Computed values

1. periclase (MgO), Mg-site Sn (Sn_Mg), charge state +1, S = 1/2, approximately Oh symmetry: PBEsol on HSE06 geometries (remark: this charge is never the stable one) total spin-up minus spin-down population of the Mg atoms 0.10 electrons, total spin-up minus spin-down population of the O atoms 0.61 electrons, total spin-up minus spin-down population of the Sn atoms 0.29 electrons